Simulation summary

compound; symmetry; case; functional; result
trigonal ScInN₂; P3m1, No. 156; (112̄0)-oriented surface, 7.1 Å film; TPSS; ionisation energy 4.50 eV
D023 HfAl3; I4/mmm; (100) surface, 5.9 Å film; LDA; workfunction 4.55 eV